First-principles data

Q: What does revPBE0 give for Tl2TeCl2Br4 (space group I4/m) (remark: without LO-TO splitting)?
A: The maximum zone-center phonon frequency (no LO-TO splitting) is 260 cm^-1.